First-principles data

* BaBi₂Zn₂ (space group I4/mmm): PBEsol bulk modulus K 47 GPa
* Au₂La₂Ni (space group C2/m): PBEsol average DOS within approximately ±0.2 eV of the Fermi level 0.575 states/eV per atom, modulus of rigidity (Hill average) 21.73 GPa, VRH Young's modulus 59.70 GPa, Poisson's ratio (Hill) 0.373, polycrystalline longitudinal sound velocity 3.212 km/s, polycrystalline shear wave velocity 1.444 km/s
* Cu₅Sb(010) surface (space group C2/m), 7.5 Å film: LDA (remark: doubtful: it includes the strain energy of another functional's geometry) surface energy γ 1.27 J m⁻²
* AlF₆Ir (space group R3̄): LDA conduction-band effective mass 2.75 m_e
* TiSn3S6Se2 (space group P3m1), neutral Li interstitial, 36-atom cell: r2SCAN+D3(BJ)-ATM calculated largest energy gap near the Fermi level 0.529 eV, calculated energy gap between occupied and unoccupied states 0.000 eV
* GePdTi (space group P31m), chromium atom occupying a titanium lattice site, 1 in 9: r2SCAN+rVV10 energy of substitution 1.59 eV
* normal spinel Al₂NiO₄, zinc atom occupying an aluminum lattice site, 1 in 16: HSE06 average DOS within approximately ±0.4 eV of the Fermi level 0.051 states/eV per atom, spin polarization around the Fermi energy -97.88 %, net spin magnetisation per cell 17 Bohr magnetons, highest spin magnetic moment among all atomic sites 1.907 Bohr magnetons
* Zr4S7Se, sheet: HSE06 ionization potential (IP) 6.92 eV